Calculated properties

At the DFT-PBEsol level, Ni on the Co site in SrVCoP₂ in I4̄m2 (site fraction 1/5) shows a density of states within about 0.4 eV of the Fermi energy of 0.804 states/eV per atom, a spin polarisation near the Fermi level of 9.73 %, a M_tot per cell of 2.977 μB and a largest single-site spin moment (m_max) of 0.520 μB.

At the DFT-r2SCAN level, the neutral H interstitial in Sr₂In₂Al in C2/m (supercell of 30 atoms) shows a density of states within about 0.4 eV of the Fermi energy of 0.452 states/eV per atom.